| formula | case | theory | remark | BE(Al 2p3/2) relative to E_vac of the surface prior to adsorption (single-line experimental calibration) [eV] |
|---|---|---|---|---|
| clean (0001) face of Al₂O₃ in the alpha phase | surface Al atom (bonded to 3 O, and to F of the adsorbate; 0.3 Å above the adsorbate-free surface's top heavy atom) beside intact adsorbed ClF3, surface concentration Γ = 0.73 nm⁻² | r2SCAN ΔSCF on r2SCAN+rVV10 geometries | its lab check passed, but had no case like this; its calibration, in a metal, may not carry over; at best metastable, as a reacted form is lower | 78.70 |